PdZn [P213] was studied in HSE06, where its density of electronic states g(E) within roughly 0.2 eV on either side of the Fermi level equals 0.326 states/eV per atom.
Within PBEsol, Ni2AuAg [Fm-3m] is found to have a density of electronic states g(E) within roughly 0.2 eV on either side of the Fermi level of 1.378 states/eV per atom, a Fermi velocity averaged over the Fermi surface of 1.892 10⁵ m/s, a spin polarisation in the vicinity of the Fermi level of -45.42 %, an arithmetic mean of the Voigt and Reuss shear moduli of 43.23 GPa, a Young's modulus (Voigt–Reuss–Hill average) of 120.0 GPa and an elastic modulus C$_{11}$ of 187.7 GPa.